Simulation summary

| Compound | System | Method | Remark | Mean position of the minority-spin Ta d resonance in the conduction band with respect to the valence band top [eV] | Lower band edge of the minority-spin Ta d states inside the conduction band, above EV [eV] | top of the spin-minority Ta d states lying in the conduction band relative to the valence band maximum [eV] | Occupation of the minority-spin Ta d state in the CB [%] | Share on Ta of the minority-spin Ta d level in the conduction band [%] |
|---|---|---|---|---|---|---|---|---|
| HfS2 in space group P-3m1 doped to 1.7×10²¹ cm⁻³ with Ta on the Hf sublattice (11.1% of sites) | neutral dopants periodically arranged in the layered bulk, cell fixed to the undoped r2SCAN+rVV10 one, spin-orbit interaction omitted | LAK on r2SCAN+rVV10 geometries | not checked against measurements | 2.08 | 1.62 | 2.58 | 0.0 | 34 |